Calculated properties

| formula | space group | case | functional | remark | result |
|---|---|---|---|---|---|
| CuGeO3 | - | neutral copper vacancy in a sheet, 30 atoms/cell | PBEsol | not the ground state; doubtful | CBM depth below vacuum 6.76 eV |
| trigonal Ag2HPO4 | P3_112 | substitutional nickel impurity at the silver site (5-fold site), site fraction 1/6 | PBEsol | doubtful: the moment doesn't fit the electron count, so bands are partly filled on this k-mesh | net spin magnetization integrated over the cell 1.573 μB; maximum local spin moment 1.309 μB |
| monoclinic Ti3ZnAl | C2/c | substitutional silicon impurity at the aluminum site, site fraction 1/6 | r2SCAN | - | substitutional energy -0.37 eV |
| tetragonal Ca2MgCu4Si3 | P-4m2 | substitutional bismuth impurity at the silicon site (4-fold site), site fraction 1/12 | r2SCAN | - | substitutional energy 0.13 eV |
| orthorhombic GeSnC3 | Imm2 | - | r2SCAN | - | DOS near EF (about ±0.4 eV) 0.125 states/eV per atom |
| (110)-oriented monoclinic Au3Sn2Sb2 surface | C2/m | thickness t = 4.0 Å | r2SCAN | - | γ_surf 0.47 J/m2 |
| rhombohedral ordered Mg0.25Hg0.75S0.75Se0.25 | R3m | - | PBEsol | - | bulk elastic modulus 56 GPa |
| tetragonal RbF2 | I4/mmm | - | optB88-vdW | - | DOS near EF (about ±0.4 eV) 0.880 states/eV per atom |